Computed values

* the gas-phase oxidative addition Rh(CH2CHCH2)(CO) + HCl → RhH(CH2CHCH2)Cl(CO): ωB97X-D3(BJ) Cl-H distance (broken bond, in the product) 2.91 Å, Cl-H Mayer bond order (broken bond, in the product) 0.00, Rh-Cl distance (new bond in the product) 2.32 Å, Rh-Cl Mayer bond order (new bond in the product) 0.83, Rh-H distance (new bond in the product) 1.49 Å, Rh-H Mayer bond order (new bond in the product) 0.94
* isolated He⁰–Cr⁰ atom pair, lowest-energy electronic solution found, classical scattering integral over the repulsive part of the pair potential, energy as E_CM: scalar-relativistic PBE0 (remark: not checked against measurements) momentum-transfer cross section (at 100 eV) 1.22 Å², momentum-transfer cross section (at 300 eV) 0.569 Å², momentum-transfer cross section (at 1000 eV) 0.219 Å², momentum-transfer cross section (at 3000 eV) 0.0721 Å²
* zinc monoxide, As atom occupying an O lattice site (AsO), charge +1, spin 1, about C1 symmetry, nucleus: O with 4 Zn at 1.92 to 1.99 Å, 3.34 Å from the atom with the most spin: PBEsol on HSE06 geometries isotropic ¹⁷O hyperfine coupling a -8.08 MHz, axial ¹⁷O hyperfine coupling b (A∥ = a + 2b) -5.38 MHz, quadrupole coupling eQVzz/h of ¹⁷O -0.81 MHz, net spin on the atom (in its Voronoi cell) 0.066 electrons
* a shorted capacitor of polar (Pca21) HfO2 (001) between Ag(111) electrodes, 8 cation planes thick, fcc Ag strained to fit the film, abrupt single-domain model, polarization counted from cubic fluorite: TASK on r2SCAN+rVV10 geometries (remark: the same calculation in HSE06 missed its lab check) electron barrier (interface that the polarization points away from) 3.08 eV, electron barrier (interface that the polarization points toward) 2.71 eV, hole barrier (interface that the polarization points away from) 2.74 eV, hole barrier (interface that the polarization points toward) 3.11 eV
* gaseous PtF2⁻, doublet, anion of: platinum difluoride: ωB97X-D3(BJ) Hirshfeld charge on the Pt atom -0.15 e, Hirshfeld charge on each F atom -0.42 e, Hirshfeld spin population on the Pt atom 0.84, Hirshfeld spin population on each F atom 0.08
* the gas-phase dissociative ionization e⁻ + HfCl4(NH3) → HfCl4 + NH3⁺ + 2 e⁻: CCSD(T)//ωB97X-D3(BJ) (remark: not checked against measurements) thermochemical threshold energy at 0 K 11.11 eV
* low-density amorphous structure of InGaZnO4 at 4.75 grams per cubic centimetre, O atom (bonded to 1 In, 1 Ga and 1 Zn; 3.70 Å from the defect) at an O vacancy holding two H (charge +2; as one H on metal and a hydroxyl; the missing O was bonded to 2 In and 1 Ga; nearest metals Ga at 1.7 Å, In at 2.0 Å, In at 2.4 Å, Ga at 3.3 Å and Zn at 3.8 Å): DFT (r2SCAN) (remark: such values missed their lab check; a learned potential made the glass) quadrupole coupling C_Q of ¹⁷O 5.73 MHz, field-gradient asymmetry η 0.15
* clean monoclinic HfO2(-111) slab, Hf atom (in C9H24HfN3; bonded to 3 N, and to 3 O of the surface) of the adsorbed product of the step Hf(NEtMe)4 → Hf(NEtMe)3* + NEtMe*, adsorbed at a surface density of 0.76 × 10¹⁴ per cm²: r2SCAN on r2SCAN+rVV10 geometries (remark: the product may have lower forms) Bader charge of Hf (ground state) 2.46 e, Bader charge of Hf (with the core hole, counting its charge) 2.49 e, adsorbate's gain of Bader electrons with the core hole (which overstates the charge transfer) 0.40
* MgSiO3 in the amorphous state, reaction Si-O + HF → Si-F + H-O of one molecule with one Si-O bond, at one 1.7 Å bond picked as typical, with the attacked Si bonded to 4 O, and the leaving O to 2 Si and 1 Mg at angles of 110° and 111° to the bond, at the transition state: r2SCAN+rVV10 (remark: a learned potential made the glass; other bonds change too) distance from the attacked Si to the leaving O 1.92 Å, distance from the attacked Si to the molecule's F 2.27 Å, distance from the molecule's F to the transferred H 1.33 Å, distance from the leaving O to the transferred H 1.07 Å
* H2O2 adsorbed on CH3-terminated Si(111), with one CH3 on each top Si atom, adsorbed without dissociation, 0.87/nm²: HSE06-D3//r2SCAN+rVV10 (remark: not checked against measurements; at best metastable, as a reacted form is lower in r2SCAN+rVV10) adsorption energy (negative if bound) -0.17 eV
* otherwise H-passivated Si(001)-2×1 surface with Ge as the topmost atomic layer, reaction AsHC(CH3)3* → AsH2* + CH2C(CH3)2(g) (β-hydride elimination; the group's β H atom goes to the As atom that bore the alkyl) at the two atoms of one dimer (Ge-AsHC(CH3)3 and Ge-H), surface supercell of 2.36 nm²: ωB97M-V//r2SCAN+rVV10 (remark: not checked against measurements) reaction energy (to the separated products) 1.17 eV, reaction energy (to the adsorbed products, before desorption) 0.95 eV, desorption energy of the gaseous product 0.22 eV
* TiBr4 adsorbed on Ru(0001), with a quarter layer of O in hcp hollows (2×2), coverage 0.99 per nm², intact: rev-vdW-DF2 (remark: not checked against measurements; partly dissociated, with a bond stretched by over 18%; at best metastable, as a reacted form is lower in r2SCAN+rVV10; a bond of the surface opens) adsorption energy (negative if bound) -3.02 eV
* the gas-phase dissociative electron attachment e⁻ + GeOF2 → GeOF⁻ + F: ωB97M-V//ωB97X-D3(BJ) (remark: not checked against measurements) thermochemical threshold energy at 0 K 1.10 eV
* gas-phase ion-pair formation e⁻ + SiH(OEt)2 → SiH(OEt)⁻ + OEt⁺ (rearranged) + e⁻: r2SCAN-D4//ωB97X-D3(BJ) (remark: not checked against measurements) thermochemical threshold energy at 0 K 9.24 eV
* H interstitial in 2:1:1 (In:Ga:Zn) amorphous In-Ga-Zn oxide, simulation cell of 171 atoms, sample ID 7: HSE06 (relaxed in HSE06) + transition-state theory with r2SCAN prefactors (remark: a learned potential made the glass; the activation energy is too high, to judge by measurements) log10 of the defect's diffusivity in cm²/s (charge +1, at 100 °C) -16.7, log10 of the defect's diffusivity in cm²/s (charge +1, at 200 °C) -13.4, log10 of the defect's diffusivity in cm²/s (charge +1, at 300 °C) -11.2, log10 of the defect's diffusivity in cm²/s (charge +1, at 400 °C) -9.7
* amorphous mixed oxide of indium, gallium and zinc in the atomic proportions 1:3:6, Zn atom (bonded to 4 O; 3.05 Å from the defect) at an O vacancy holding one H (charge -1; as H on metal; the missing O was bonded to 1 Ga and 3 Zn; nearest metals Ga at 1.7 Å, Zn at 2.0 Å, Zn at 2.7 Å, Zn at 3.1 Å and Zn at 3.2 Å): DFT (r2SCAN) (remark: not checked against measurements; a learned potential made the glass; it may ionize in a larger cell; metals trap two of the electrons, and in HSE06 such forms are almost never as stable as charge +1; without the cell's charged background, about 0.2 eV higher per unit of positive charge; with the core hole its sign may differ) initial-state Zn 1s binding-energy shift (relative to its element's mean in the defect-free film) -0.33 eV, initial-state Zn 1s binding-energy shift (relative to the same atom without the defect) -0.23 eV
* gas-phase ion-pair formation e⁻ + BHMe → BH⁻ + CH3⁺ + e⁻: PBE0-D3(BJ)//ωB97X-D3(BJ) (remark: not checked against measurements) thermochemical threshold energy at 0 K 13.50 eV
* platinum, V_Pt-mediated Mg_Pt diffusion, path: the lowest for long-range travel: DFT-PBEsol (remark: a rival form or path lies close; this method missed its lab check) lowest principal value of the saddle's elastic dipole less the ground state's orientation average (positive if it expands the crystal) 0.0 eV, middle principal value of the saddle's elastic dipole less the ground state's orientation average (positive if it expands the crystal) 4.3 eV, highest principal value of the saddle's elastic dipole less the ground state's orientation average (positive if it expands the crystal) 12.7 eV
* Ag in place of one Si atom 4.1 Å below the Si-terminated NbSi2(10-12) surface: RPBE on rescaled rev-vdW-DF2 geometries (remark: the same calculation in rev-vdW-DF2 missed its lab check on pure metals) substitution energy (Ag taken from solid Ag, Si returned to solid Si) 2.49 eV
* polar orthorhombic ZrO2 (space group 29) with cation-site Y at 6.25% and compensating O vacancies on 1.56% of the O sublattice, zero stress, single Zr30Y2O63 SQS, homogeneous polarization switching via Pbcm, O ions crossing the cation planes: HSE06 on r2SCAN+rVV10 geometries (remark: not checked against measurements) switching barrier 164.5 meV per formula unit
* gaseous CoCp(CO), name: carbonyl(cyclopentadienyl)cobalt: ωB97M-V without VV10//ωB97X-D3(BJ) (remark: not checked against measurements) mean static electronic polarizability 14.4 Å³
* wurtzite GaN [P63mc], P on N's site, neutral, 1e20 defects/cm³: HSE06 (partly with r2SCAN force constants) + T-matrix and Boltzmann transport (remark: the same calculation in r2SCAN missed its lab check) lattice thermal conductivity at 300 K (perpendicular to c) 164 W/(m K), lattice thermal conductivity at 300 K (along c) 162 W/(m K)
* an isolated pair of neutral B and Ne atoms, lowest electronic state found, relative to the separate atoms: scalar-relativistic MP2 (remark: not checked against measurements) interaction energy (0.7 Å apart) 48.80 eV, interaction energy (0.8 Å apart) 28.08 eV, interaction energy (0.9 Å apart) 16.70 eV, interaction energy (1 Å apart) 10.41 eV, interaction energy (1.1 Å apart) 6.859 eV, interaction energy (1.2 Å apart) 4.793 eV
* TiSi2 [Fddd], C54 structure, axes b < a < c, in biaxial tension in (010), equal strains in the plane, free along its normal: DFT (r2SCAN) distance between the Ti-Si neighbours that the load stretches most (at 0% biaxial strain) 2.778 Å, distance between the Ti-Si neighbours that the load stretches most (at 0.8% biaxial strain) 2.804 Å, distance between the Ti-Si neighbours that the load stretches most (at 2% biaxial strain) 2.845 Å, distance between the Ti-Si neighbours that the load stretches most (at 4% biaxial strain) 2.917 Å, distance between the Ti-Si neighbours that the load stretches most (at 6% biaxial strain) 2.998 Å, distance between the Ti-Si neighbours that the load stretches most (at 8% biaxial strain) 3.094 Å